We ran PBEsol on Si: silicon with 1 In and 2 Si added, in charge state +2, structure 366eca and found that its total energy change from the initial state is -1.42 eV.
When HfO2: monoclinic HfO2 with 3 C and 1 Ti added, and 1 Hf and 1 O removed, in charge state +2, structure 4b6c3e is calculated with PBEsol, the total energy change from the initial state is -2.46 eV.